We ran GGA-PBEsol on B2 TiRu (110) (film thickness 6.5 Å) and found that its electron work function is 4.66 eV.

We ran r2SCAN meta-GGA on Ga₆Sn (101) (#125) (film thickness 9.4 Å) and found that its electron work function is 4.29 eV.

We ran r2SCAN meta-GGA on rock salt americium phosphide (001) (film thickness 11.2 Å) and found that its electron work function is 3.85 eV.

When Y₆N₅F (010) (#12) (film thickness 15.5 Å) is calculated with HSE06 hybrid DFT (remark: doubtful), the electron work function is 3.00 eV.